At the DFT (PBE) level, a zinc atom occupying an aluminum lattice site in zinc-blende AlN (doped with 3.7% zinc) shows a net spin moment of the cell of 0.999 μB and a largest spin moment on one atom of 0.113 μB.
At the PBE+D3(BJ) level, Sb substituting for Mo (next to 6 Se) in Mo2SSe3 (P3m1) (1 in 8) shows a net spin moment of the cell of 1.001 μB and a largest spin moment on one atom of 0.224 μB.
At the DFT (PBEsol) level, O substituting for N (next to 1 Al and 3 Sc) in ScAlN2 (P3m1) (1 in 18) (remark: doubtful) shows a net spin moment of the cell of 0.481 μB and a largest spin moment on one atom of 0.028 μB.
At the DFT (PBE) level, Ge substituting for Ga in InGaS3 (R32) (25% Ge) (remark: doubtful: the moment doesn't fit the electron count, so bands are partly filled on this k-mesh) shows a net spin moment of the cell of 0.875 μB and a largest spin moment on one atom of 0.124 μB.
At the DFT (PBE) level, a germanium atom occupying an aluminum lattice site (site 2 of 2) in ZnAl$_{2}$Se$_{4}$ (I$\bar{4}$, tetragonal) (doped with 10% germanium) shows a net spin moment of the cell of 0.937 μB and a largest spin moment on one atom of 0.131 μB.
According to DFT (PBEsol), an oxygen atom occupying a nitrogen lattice site (next to 3 Ge) in Ge$_{3}$Si$_{3}$N$_{8}$ (P$\bar{6}$, hexagonal) (doped with 6.25% oxygen) (remark: doubtful) has a net spin moment of the cell of 0.333 μB and a largest spin moment on one atom of 0.020 μB.
According to vdW-DF-C09, a nitrogen atom occupying an oxygen lattice site (site 2 of 3) in KLaTi$_{2}$O$_{6}$ (P4/mmm, tetragonal) (doped with 16.7% nitrogen) has a net spin moment of the cell of 1 μB and a largest spin moment on one atom of 0.619 μB.
According to hybrid DFT (HSE06), a neutral aluminum-site vacancy in InAlAsSb (Pmm2, orthorhombic) (supercell of 32 atoms) has a net spin moment of the cell of 1 μB and a largest spin moment on one atom of 0.140 μB.
According to DFT (LDA), a neutral Mo vacancy in WMoS4 (P-6m2) (under +2% of biaxial strain in the (0001) plane, 24-atom cell) (remark: doubtful: the moment doesn't fit the electron count, so bands are partly filled on this k-mesh) has a net spin moment of the cell of 1.377 μB and a largest spin moment on one atom of 0.206 μB.
According to DFT (LDA), a neutral Se-on-W antisite (site 2 of 3) in W3MoSSe7 (P3m1) (36-atom cell) has a net spin moment of the cell of 0.000 μB and a largest spin moment on one atom of 0.000 μB.
At the DFT (LDA) level, a neutral indium-site vacancy (next to 1 As and 3 Sb) in In$_{2}$Ga$_{2}$As$_{3}$Sb (P3m1, trigonal) (supercell of 32 atoms) (remark: doubtful) shows a net spin moment of the cell of 0.000 μB and a largest spin moment on one atom of 0.000 μB.
According to DFT (PBEsol), a neutral O vacancy (4-fold site) in Sr2HfTiO6 (I4/m) (30-atom cell) (remark: doubtful) has a net spin moment of the cell of 0.428 μB and a largest spin moment on one atom of 0.066 μB.
According to DFT (PBEsol), a boron atom occupying a silicon lattice site (site 4 of 4) in GeSnSi$_{4}$N$_{8}$ (P1, triclinic) (sublattice concentration 1/8) has a net spin moment of the cell of 0.999 μB and a largest spin moment on one atom of 0.098 μB.
According to DFT (LDA), a lead atom occupying an arsenic lattice site (site 1 of 2) in Cu$_{6}$As$_{2}$P$_{3}$Br$_{3}$ (R3, rhombohedral) (sublattice concentration 1/4) (remark: doubtful) has a net spin moment of the cell of 0.001 μB and a largest spin moment on one atom of 0.000 μB.
According to DFT (PBEsol), a neutral native arsenic interstitial in GaAl$_{3}$As$_{2}$SbP (Pm, monoclinic) (supercell of 32 atoms) (remark: doubtful) has a net spin moment of the cell of 0.330 μB and a largest spin moment on one atom of 0.074 μB.
According to PBE+D3, a carbon atom occupying a nitrogen lattice site in Li$_{3}$N (P6/mmm, hexagonal) ((0001)-oriented, in-plane biaxial strain of +1%, 1 of 8 sites doped) has a net spin moment of the cell of 1 μB and a largest spin moment on one atom of 0.403 μB.
At the DFT (PBE) level, a neutral As vacancy in LiBeAs (P4/nmm) (48-atom cell) (remark: doubtful) shows a net spin moment of the cell of 0.111 μB and a largest spin moment on one atom of 0.004 μB.
At the AM05 level, a neutral hydrogen interstitial defect in CaI$_{2}$ (Pnnm, orthorhombic) (supercell of 24 atoms) shows a net spin moment of the cell of 1 μB and a largest spin moment on one atom of 0.476 μB.
At the DFT (LDA) level, a phosphorus atom occupying a sulfur lattice site (site 2 of 3) in ZrSnS$_{3}$Se (P3m1, trigonal) (sublattice concentration 1/12) (remark: doubtful) shows a net spin moment of the cell of 0.000 μB and a largest spin moment on one atom of 0.000 μB.
According to DFT (PBE), a neutral germanium-site vacancy (site 1 of 5) in SiGe$_{5}$N$_{8}$ (Pm, monoclinic) (supercell of 28 atoms) has a net spin moment of the cell of 4.001 μB and a largest spin moment on one atom of 0.697 μB.
At the DFT (LDA) level, a neutral F interstitial in hexagonal La2O3 (P-3m1) (30-atom cell) (remark: doubtful: the moment doesn't fit the electron count, so bands are partly filled on this k-mesh) shows a net spin moment of the cell of 0.831 μB and a largest spin moment on one atom of 0.087 μB.
At the DFT (r2SCAN) level, a neutral nitrogen-site vacancy (site 3 of 3) in GaAl$_{2}$N$_{3}$ (Cmc2$_{1}$, orthorhombic) (supercell of 48 atoms) shows a net spin moment of the cell of 1 μB and a largest spin moment on one atom of 0.045 μB.
At the DFT (PBEsol) level, a nitrogen atom occupying an oxygen lattice site (site 2 of 3) in Ta$_{2}$O$_{5}$ (Pmmn, orthorhombic) (doped with 10% nitrogen) shows a net spin moment of the cell of 1 μB and a largest spin moment on one atom of 0.601 μB.
At the DFT (PBEsol) level, a nitrogen atom occupying an oxygen lattice site in ZnO (I4/mmm, tetragonal) ((001)-oriented, in-plane biaxial strain of -0.8%, 1 of 16 sites doped) (remark: doubtful: the moment doesn't fit the electron count, so bands are partly filled on this k-mesh) shows a net spin moment of the cell of 0.708 μB and a largest spin moment on one atom of 0.089 μB.